Simulation summary

Calculations on C9H6FeO8 (space group P-1) (at 0.5 GPa) with HSE06+D3(BJ) yield a lowest optical phonon at the zone centre (negative if imaginary) of 39.27 cm⁻¹.